orthorhombic SrLaOs2Ir2Si4 (C222, No. 21) by r2SCAN => density 10.24 g/cm³, energy above competing phases 5 meV/atom, cohesive energy 6.33 eV/atom, states at Fermi level 0.36 per eV per atom